{"compound": "InGaAs2", "space_group": "P3m1", "method": "PET-OMAD-S (machine-learned potential)", "softest optical mode frequency at q = 0 (negative if unstable) [cm^-1]": 35.06}
{"compound": "tetragonal IrTiSr2O6", "space_group": "No. 123", "method": "PBEsol", "softest optical mode frequency at q = 0 (negative if unstable) [cm^-1]": -64.86}
{"compound": "rhombohedral In4YN5", "space_group": "No. 166", "method": "PET-MAD-S 1.6 (machine-learned potential)", "softest optical mode frequency at q = 0 (negative if unstable) [cm^-1]": 73.92}
{"compound": "cubic TiAs", "space_group": "No. 225", "system": "-4.5% equibiaxial strain in (001), other strain components zero", "method": "PET-OMat-S (machine-learned potential)", "softest optical mode frequency at q = 0 (negative if unstable) [cm^-1]": 246.7}
{"compound": "Ga4P3As", "space_group": "P-4m2", "system": "on the lattice of In4P3As", "method": "PBE", "softest optical mode frequency at q = 0 (negative if unstable) [cm^-1]": 67.39}
{"compound": "orthorhombic CuSe2NbO7", "space_group": "No. 63", "method": "PBE+D3(BJ)", "softest optical mode frequency at q = 0 (negative if unstable) [cm^-1]": -151.3}
{"compound": "orthorhombic Hf2SrSnO6", "space_group": "No. 38", "method": "MACE-MPA-0 (machine-learned potential)", "softest optical mode frequency at q = 0 (negative if unstable) [cm^-1]": -78.83}
{"compound": "InGaSeTe", "space_group": "R3m", "system": "-3% biaxial strain in the (0001) plane", "method": "PET-OMAD-S+D3(BJ) (machine-learned potential)", "softest optical mode frequency at q = 0 (negative if unstable) [cm^-1]": 34.17}
{"compound": "anatase (TiO2)", "method": "PET-OMat-S (machine-learned potential)", "softest optical mode frequency at q = 0 (negative if unstable) [cm^-1]": 98.25}
{"compound": "trigonal TiCe2O6", "space_group": "No. 164", "method": "MACE-MPA-0+D3(BJ) (machine-learned potential)", "softest optical mode frequency at q = 0 (negative if unstable) [cm^-1]": -149.2}
{"compound": "MoSeTe", "system": "nanosheet, uniaxial strain of +3% parallel to the shortest primitive vector, no Poisson relaxation", "method": "Stillinger-Weber (force field)", "softest optical mode frequency at q = 0 (negative if unstable) [cm^-1]": 136.2}
{"compound": "zinc-blende SiGe", "system": "(001) in-plane biaxial strain of -1%", "method": "Tersoff (force field)", "softest optical mode frequency at q = 0 (negative if unstable) [cm^-1]": 447.5}
{"compound": "cubic PbF2", "system": "(111) in-plane biaxial strain of +1.5%", "method": "PBEsol", "softest optical mode frequency at q = 0 (negative if unstable) [cm^-1]": 95.14, "mean high-frequency relative permittivity": 3.385, "long-wavelength index of refraction (isotropic average)": 1.840, "refractive index difference ne − no": 0.004, "measured": "unstrained PbF2 (CaF2 type, Fm-3m): refractive index 1.767 (at 589 nm); unstrained PbF2 (fluorite, Fm-3m): electronic permittivity 2.9 (approximate value)"}
{"compound": "hexagonal NbYN2S", "space_group": "No. 187", "system": "uniaxial strain ε = +0.5% along [0001]", "method": "PBEsol", "softest optical mode frequency at q = 0 (negative if unstable) [cm^-1]": 72.34}
{"compound": "L12 Pt3Sn", "space_group": "Pm-3m", "system": "-2.25% biaxial strain in the (110) plane", "method": "r²SCAN", "softest optical mode frequency at q = 0 (negative if unstable) [cm^-1]": 72.57}
{"compound": "tetragonal ZnCdF4", "space_group": "No. 88", "method": "PET-OMat-S (machine-learned potential)", "softest optical mode frequency at q = 0 (negative if unstable) [cm^-1]": 62.85}
{"compound": "tetragonal LiInO", "space_group": "No. 123", "system": "(110) in-plane biaxial strain of +0.8%", "method": "LDA", "softest optical mode frequency at q = 0 (negative if unstable) [cm^-1]": 85.37}
{"compound": "RbK2Mn2F7", "space_group": "I4/mmm", "system": "+1% biaxial strain in the (001) plane", "method": "r²SCAN", "remark": "not the ground state", "softest optical mode frequency at q = 0 (negative if unstable) [cm^-1]": 60.81}
{"compound": "monoclinic Pb10S9Se", "space_group": "No. 12", "method": "PET-OMAD-S (machine-learned potential)", "softest optical mode frequency at q = 0 (negative if unstable) [cm^-1]": 23.51}
{"compound": "NaCsGeH6", "space_group": "F-43m", "method": "PET-MAD-S 1.6 (machine-learned potential)", "softest optical mode frequency at q = 0 (negative if unstable) [cm^-1]": 111.4}
{"compound": "NaLiTiMoO6", "space_group": "R3", "method": "PBEsol", "softest optical mode frequency at q = 0 (negative if unstable) [cm^-1]": 120.4}
{"compound": "rhombohedral ZnSiN2", "space_group": "No. 160", "system": "(0001) in-plane biaxial strain of +1.2%", "method": "LDA", "softest optical mode frequency at q = 0 (negative if unstable) [cm^-1]": 167.5}
{"compound": "Pb3HfTi2O9", "space_group": "P4/mmm", "method": "PBE", "softest optical mode frequency at q = 0 (negative if unstable) [cm^-1]": -229.0}
{"compound": "tetragonal WZrS8", "space_group": "No. 89", "method": "PET-OMat-S (machine-learned potential)", "softest optical mode frequency at q = 0 (negative if unstable) [cm^-1]": 127.2}